Computed values

Zr3Cu4Si2/AlN(000-1) / r2SCAN with HSE06 band edges (remark: this method failed its lab check) / electron barrier 0.50 eV / hole barrier 5.11 eV